Calculations on SrCaIrAuIn4 in P1 ((001) in-plane biaxial strain of +2%, no out-of-plane cell relaxation) with hybrid DFT (HSE06) yield a density of states within about 0.4 eV of the Fermi level of 0.391 states/eV per atom. With DFT (PBEsol), we obtain for NaLiCuF6 in P-31m (remark: doubtful) an energy relative to the P312 order of 209.3 meV/atom.